First-principles data

Crystal	System	Functional	Average Z*_Born(N) for directions perpendicular to c [e]	Average Born effective charge of N along the c axis [e]
Mg/Hf co-substituted wurtzite AlN with cation-site fractions of 16.7% Mg and 16.7% Hf	(0001) thin film under 0% biaxial strain, one quasirandom Al₃₂Mg₈Hf₈N₄₈ supercell	r2SCAN+rVV10	-2.63	-2.83